First-principles data

We ran rev-vdW-DF2 on CH<sub>3</sub> adsorbed on the Al/Sc-terminated (111) surface of Al<sub>3</sub>Sc at an acetylacetonate precoverage of 2.5 nm⁻² (2.03 nm² cell, acac: acetylacetonate) and found that its total net Bader charge summed over the adsorbate atoms is -0.74 e, its work function change upon adsorption, ΔΦ is -0.01 eV and its highest adsorbate normal-mode frequency (harmonic approximation) is 2985 cm^-1. We ran rev-vdW-DF2 on N(ads) on Ru(0001) predosed with Cl to 5.9 atoms per nm² (supercell area of 1.02 nm²) and found that its total net Bader charge summed over the adsorbate atoms is -0.83 e, its work function change upon adsorption, ΔΦ is 0.14 eV and its highest adsorbate normal-mode frequency (harmonic approximation) is 569 cm^-1. When SiH<sub>4</sub> on N(CH<sub>3</sub>)<sub>2</sub>-precovered (4.0 nm⁻²) Si-terminated tetragonal WSi<sub>2</sub>(112) (supercell area of 1.24 nm²) is calculated with rev-vdW-DF2, the total net Bader charge summed over the adsorbate atoms is 0.00 e, the work function change upon adsorption, ΔΦ is 0.03 eV and the highest adsorbate normal-mode frequency (harmonic approximation) is 2178 cm^-1. When W(NtBu)2(NMe2)2 adsorbed on Ge(100)-(2×1), with one Cl on each dimer atom (coverage 0.39 × 10¹⁴ cm⁻², molecular state) is calculated with r²SCAN+rVV10 (remark: the gap nearly closes, so it's sensitive to the cell and method), the q<sub>ads</sub> (Bader, net) is 0.08 e and the vacuum level shift upon adsorption is -0.10 eV. When RuCp2 adsorbed on GaAs(110), with one OH on each top Ga and one H on each top As (coverage 0.74 per nm², intact) is calculated with r²SCAN+rVV10 (remark: the surface is metastable, as it has a lower form), the q<sub>ads</sub> (Bader, net) is 0.03 e and the vacuum level shift upon adsorption is -0.26 eV. When SiHI2 adsorbed on Ru/Si-terminated CsCl-type RuSi(110) precovered with 6.2 CO per nm² (supercell area of 0.97 nm²) is calculated with rev-vdW-DF2, the total net Bader charge summed over the adsorbate atoms is 0.13 e, the work function change upon adsorption, ΔΦ is -0.20 eV and the highest adsorbate normal-mode frequency (harmonic approximation) is 2125 cm^-1. When NiCl<sub>2</sub> adsorbed on the Si-terminated NiSi<sub>2</sub>(111) surface pre-covered by 6.1 I nm⁻² (supercell area of 1.15 nm²) is calculated with rev-vdW-DF2 (remark: a bond is so stretched that an adsorbate may be little more than its pieces), the total net Bader charge summed over the adsorbate atoms is -1.28 e, the work function change upon adsorption, ΔΦ is 0.00 eV and the highest adsorbate normal-mode frequency (harmonic approximation) is 303 cm^-1. We ran r²SCAN+rVV10 on SiH<sub>2</sub>Cl<sub>2</sub> adsorbate on a fluorinated wz-ZnO(0001) slab with 5.6 bridging F per nm² (coverage 0.92 × 10¹⁴ cm⁻², molecular state) (remark: the slab has an unscreened polarization field; at best metastable, as a reacted form is lower in r2SCAN+rVV10; a bond of the surface opens) and found that its q<sub>ads</sub> (Bader, net) is 0.25 e and its vacuum level shift upon adsorption is 0.24 eV. When MoO<sub>2</sub>I on O-precovered Mo(110) (6.2 O/nm²) (supercell area of 1.12 nm²) is calculated with rev-vdW-DF2 (remark: the layer rearranges into a higher form than its reference, and a lower one may exist), the total net Bader charge summed over the adsorbate atoms is -1.90 e, the work function change upon adsorption, ΔΦ is -0.36 eV and the highest adsorbate normal-mode frequency (harmonic approximation) is 497 cm^-1. When Si(OEt)4 adsorbed on hydroxylated monoclinic HfO2(001), with 7.6 bridging OH per nm² (coverage 0.95 per nm², intact) is calculated with r²SCAN+rVV10, the q<sub>ads</sub> (Bader, net) is 0.08 e and the vacuum level shift upon adsorption is -0.51 eV. When Al(CH3)2Cl adsorbed on Al-terminated γ-TiAl(110) precovered with 3.7 CH3CH(CH3)O per nm² (1.37 nm² cell) is calculated with rev-vdW-DF2 (remark: an adsorbed state may be short-lived; the search may have missed a lower arrangement of the layer), the total net Bader charge summed over the adsorbate atoms is -0.03 e, the work function change upon adsorption, ΔΦ is 0.27 eV and the highest adsorbate normal-mode frequency (harmonic approximation) is 3017 cm^-1. When adsorbed SiH<sub>3</sub>N(CH<sub>3</sub>)<sub>2</sub> on Me-amd-precovered (3.2 nm⁻²) Co/Si-terminated CoSi(100) (1.56 nm² cell, Me-amd: N,N'-dimethylacetamidinate) is calculated with rev-vdW-DF2 (remark: it may split as it lands; the layer has a lower arrangement that the search missed), the total net Bader charge summed over the adsorbate atoms is -0.17 e, the work function change upon adsorption, ΔΦ is 0.08 eV and the highest adsorbate normal-mode frequency (harmonic approximation) is 3082 cm^-1. When Al(CH3CH(CH2)CH3)I adsorbed on Al-terminated D023-ZrAl3(110) is calculated with rev-vdW-DF2, the total net Bader charge summed over the adsorbate atoms is -0.56 e, the adsorbate-induced work function change, one adsorbate per 1.47 nm² is 0.02 eV and the highest adsorbate normal-mode frequency (harmonic approximation) is 2999 cm^-1. We ran rev-vdW-DF2 on cyclo[C(CH2)CCHCHCH] adsorbed on Si-terminated PtSi(011) (axes b < a < c) precovered with 15.8 Si per nm² (supercell area of 1.58 nm²) (remark: the surface itself rearranges; the search may have missed a lower arrangement of the layer) and found that its total net Bader charge summed over the adsorbate atoms is -1.90 e, its work function change upon adsorption, ΔΦ is -0.40 eV and its highest adsorbate normal-mode frequency (harmonic approximation) is 3126 cm^-1. We ran r²SCAN+rVV10 on the N<sub>2</sub>O adsorption complex on clean Cu(100) (coverage 0.99 × 10¹⁴ cm⁻², molecular state) (remark: at best metastable, as a reacted form is lower in r2SCAN+rVV10) and found that its q<sub>ads</sub> (Bader, net) is -1.14 e and its adsorption-induced work function change is 0.45 eV. We ran rev-vdW-DF2 on CH2OH adsorbed on Ir(111) precovered with 1.9 (MeCp) per nm² (1.61 nm² cell) and found that its total net Bader charge summed over the adsorbate atoms is -0.16 e, its work function change upon adsorption, ΔΦ is -0.11 eV and its highest adsorbate normal-mode frequency (harmonic approximation) is 3436 cm^-1. We ran rev-vdW-DF2 on atomic H adsorbed on Si-terminated Mo3Si(110) precovered with 8.9 C per nm² (1.35 nm² cell) (remark: the surface itself rearranges; may include a further rebuilding of the surface) and found that its total net Bader charge summed over the adsorbate atoms is -0.63 e, its work function change upon adsorption, ΔΦ is 0.02 eV and its highest adsorbate normal-mode frequency (harmonic approximation) is 2069 cm^-1. When adsorbed H<sub>2</sub>O on CoAl(110) (mixed Al/Co termination, O precoverage 13.2 nm⁻²) (supercell area of 0.91 nm²) is calculated with rev-vdW-DF2 (remark: the surface itself rearranges; the layer rearranges into a higher form than its reference, and a lower one may exist; may include a further rebuilding of the surface), the total net Bader charge summed over the adsorbate atoms is -0.05 e, the work function change upon adsorption, ΔΦ is -0.27 eV and the highest adsorbate normal-mode frequency (harmonic approximation) is 3003 cm^-1. When CH<sub>3</sub>-precovered (7.8 nm⁻²), Si-terminated NbSi<sub>2</sub>(10-12) with adsorbed SiH<sub>2</sub>Cl<sub>2</sub> (supercell area of 1.53 nm²) is calculated with rev-vdW-DF2 (remark: the surface itself rearranges; it may split as it lands; may include a further rebuilding of the surface), the total net Bader charge summed over the adsorbate atoms is 0.00 e, the work function change upon adsorption, ΔΦ is -0.13 eV and the highest adsorbate normal-mode frequency (harmonic approximation) is 2216 cm^-1. We ran r²SCAN+rVV10 on SiH<sub>3</sub>(NiPr<sub>2</sub>) on an unsupported h-BN monolayer (coverage 0.74 × 10¹⁴ cm⁻², molecular state) and found that its q<sub>ads</sub> (Bader, net) is -0.01 e and its vacuum level shift upon adsorption is 0.33 eV. When HCHO on Rh(111) with 1.9 preadsorbed MeCp ligands per nm² (supercell area of 1.57 nm²) is calculated with rev-vdW-DF2, the total net Bader charge summed over the adsorbate atoms is -0.51 e, the work function change upon adsorption, ΔΦ is 0.01 eV and the highest adsorbate normal-mode frequency (harmonic approximation) is 2929 cm^-1. We ran r²SCAN+rVV10 on NO adsorbate on the clean (110) face of rutile-structured SnO<sub>2</sub> (coverage 0.78 × 10¹⁴ cm⁻², molecular state) (remark: a self-trapped state could be lower; the gap nearly closes, so it's sensitive to the cell and method) and found that its q<sub>ads</sub> (Bader, net) is 0.30 e, its vacuum level shift upon adsorption is -0.87 eV and its absolute Hirshfeld spin moment of the adsorbate is 0.01 μ_B. We ran rev-vdW-DF2 on CH<sub>3</sub>-precovered (8.6 nm⁻²), Al-terminated Al<sub>3</sub>Ta(110) with adsorbed Al(CH<sub>3</sub>)<sub>3</sub> (supercell area of 1.4 nm²) (remark: an adsorbed state may be short-lived; it may split as it lands; the layer has a lower arrangement that the search missed) and found that its total net Bader charge summed over the adsorbate atoms is -0.01 e, its work function change upon adsorption, ΔΦ is 0.23 eV and its highest adsorbate normal-mode frequency (harmonic approximation) is 3001 cm^-1. We ran r²SCAN+rVV10 on aniline adsorbed on fluorinated monoclinic ZrO2(001), with 7.5 bridging F per nm² (coverage 0.93 × 10¹⁴ cm⁻², molecular state) and found that its q<sub>ads</sub> (Bader, net) is 0.12 e and its vacuum level shift upon adsorption is -0.71 eV.